DFT results

BaPtTe (P63/mmc) by PBEsol -> calculated Eg 0.00 eV
ZrIrSi (Pnma) by SCAN+rVV10 -> calculated Eg 0.00 eV [experimental value: band gap = 0 eV (C37 (Co2Si type), a metal, no gap)]
Ru4Rh3 (P63/m), (0001) surface, 10.7 Å film by MS-B86bl -> calculated Eg 0.00 eV
Nb4InC2P (P-6m2) by PBEsol -> calculated Eg 0.00 eV
Si2Te3 (P-31m), sheet, 3 layers by r²SCAN+rVV10 -> calculated Eg 0.00 eV [experimental value: bulk Si2Te3 (P-31c): band gap = 2.2 eV]
Cs2CuAgO2 (Fmmm) by RS-DDH -> calculated Eg 3.45 eV
MgHg4STe4 (I-4m2), (1 0 0) face, slab thickness = 9.1 Å by N12-SX -> calculated Eg 1.26 eV
Rb2HOBr (P21/m), (010) surface, 8.8 Å film by HISS -> calculated Eg 5.33 eV